Calculated properties

Calculations on P8O19 (Pm) with r2SCAN+rVV10 yield a heat of formation of -2.12 eV/atom.

Calculations on rhombohedral CuBa2O2F (#166) with r2SCAN yield a heat of formation of -2.58 eV/atom.

With r2SCAN+rVV10, we obtain for Tl3HgBr5 (P4/mmm) a heat of formation of -0.81 eV/atom.

Calculations on rhombohedral Ca2AsBr (#166) with r2SCAN yield a heat of formation of -1.80 eV/atom.

With r2SCAN, we obtain for SmCuO2 (R-3m) a heat of formation of -2.50 eV/atom.

With LDA, we obtain for Y2IrI2 (P-3m1) a heat of formation of -1.09 eV/atom.

Calculations on rhombohedral Ag4CaSb2 (#166) with r2SCAN yield a heat of formation of -0.32 eV/atom.

Calculations on hexagonal CdAuLa (#189) with r2SCAN yield a heat of formation of -0.73 eV/atom.